Computed values

* near-interface Al_In defect in a-Al$_{2}$O$_{3}$/In$_{2}$O$_{3}$(001) (bixbyite), distance to interface 1: 6.6 Å, bixbyite In$_{2}$O$_{3}$ side: HISS (remark: one site in one model; shallow levels aren't counted) stable charge with the Fermi level at the VBM of bixbyite In2O3 2 e, stable charge with the Fermi level at the CBM of bixbyite In2O3 0.00 e